DFT results

the Fe_3 cluster on W(110) with a 1/2 ML (2×1) O overlayer in threefold hollows (lowest-energy configuration found, surface reaction allowed) was studied in r2SCAN+rVV10 (remark: it reacts with the surface, and a lower structure may well be missing), where its closest Fe···Fe contact within the cluster equals 2.54 angstrom, its d_min(O_surf) equals 1.81 angstrom, its Bader net charge on the supported cluster (positive = electron-deficient) equals 1.80 e, its cluster net spin magnetic moment from Hirshfeld analysis equals 2.7 Bohr magnetons and its E_adh (vs. isolated cluster at its as-adsorbed geometry, positive if bound) equals 8.34 eV. an adsorbed iron cluster of 3 atoms on single-layer WS2 (most stable isomer lying flat on the surface) was studied in r2SCAN+rVV10 (remark: the flat form isn't level), where its closest Fe···Fe contact within the cluster equals 2.32 angstrom, its d_min(S_surf) equals 2.11 angstrom, its Bader net charge on the supported cluster (positive = electron-deficient) equals 1.23 e, its cluster net spin magnetic moment from Hirshfeld analysis equals 8.3 Bohr magnetons and its E_adh (vs. isolated cluster at its as-adsorbed geometry, positive if bound) equals 2.63 eV.